compound & space group & system & theory & IP [eV] \\
\hline
orthorhombic Li5ReN4 (010) surface & Pmmn & 10.0 Å film & MS-PBEl & 4.0 \\
tetragonal Sr4CaO5 (001) surface & I4/m & 5.1 Å film & r²SCAN & 3.6 \\
Li4SeO5 & C2/c & (001) surface, 7.8 Å film & r²SCAN & 5.7 \\
monoclinic KO3I (100) surface & P2_1/m & 8.3 Å film & HSE & 7.2 \\